formula & space group & case & theory & remark & segregation energy per B atom from the bulk to the relaxed fracture surface (negative for an embrittler) [eV] & relative change in relaxed W$_{sep}$ vs. the pure crystal [%] & relaxed work of separation W$_{sep}$ (both surfaces combined) [J/m^2] \\
\hline
hexagonal gallium nitride (GaN) & #186 & cleavage along a (10$\bar{1}$0) plane doped with B at Ga sites, wurtzite structure, 1.51 B per nm² or 1 per 4 primitive cells of the plane, neutral cell, cut between atomic planes 1.84 Å apart, with Ga and N outermost on both sides & PBEsol on rescaled r2SCAN geometries & not checked against measurements & -1.59 & -10.8 & 3.16 \\